{"compound": "wurtzite AlN", "space_group": "P63mc", "system": "Ir on Al's site, net spin 1 μB at charge +1 and 2 μB at charge 0", "method": "HSE", "remark": "such values missed their lab check", "luminescence band width at 0 K for capture of an electron by the defect with charge +1 [eV]": 0.52, "0 K emission peak width (FWHM) for capture of a VBM hole by the 0 charge state [eV]": 0.50}
{"compound": "thermal MoSi2 ALD cycle MoCl4/purge/Si2H6/purge on Si-terminated hex-MoSi2(10-11)", "system": "doses: 10 Pa for 2 s then 100 Pa for 10 s, with 5 s purges", "method": "a mean-field microkinetic model on r2SCAN+rVV10//rev-vdW-DF2 (worse than guessing on published processes)", "remark": "this model missed its lab check; some by-products' volatility is assumed; saturation is unsure, as dense layers rebuild the surface; no growth of MoSi2; that may be false, as this functional puts deposition too far uphill", "net growth per cycle (GPC) of Mo at 100 °C [atoms/nm²]": 0.00, "net growth per cycle (GPC) of Si at 100 °C [atoms/nm²]": 0.00}
{"compound": "the gas-phase protolysis Co(EtCp)2 + HCl → Co(EtCp)Cl + EtCpH", "system": "EtCpH: 1-ethylcyclopentadiene", "method": "ωB97M-V//ωB97X-D3(BJ)", "Eckart tunneling correction at the highest TS on the quartet (S = 3/2) path, 100 °C": 1, "Eckart tunneling correction at the highest TS on the quartet (S = 3/2) path, 200 °C": 1, "Eckart tunneling correction at the highest TS on the quartet (S = 3/2) path, 300 °C": 1, "Eckart tunneling correction at the highest TS on the quartet (S = 3/2) path, 400 °C": 1}
{"compound": "low-cristobalite SiO2(101) (single-silanol coverage: 4.9 nm⁻²)", "system": "band of the skeletal bend at CH bonded to two C and Ir (mixed with the antisymmetric Ir-C stretch of CH bonded to two C and Ir; the 2nd highest in wavenumber of 4 such; 2 modes per cell) at the reacting site after the step O-H* + Ir(MeCp)(chd) → O-Ir(chd)* + MeCpH (chd = 1,3-cyclohexadiene), 1.6 nm² supercell", "method": "rev-vdW-DF2", "remark": "not checked against measurements; the product may have lower forms; less sure, as it couples to atoms that were held", "IR intensity per cell from the dynamic dipole normal to the surface [km/mol]": 0.1}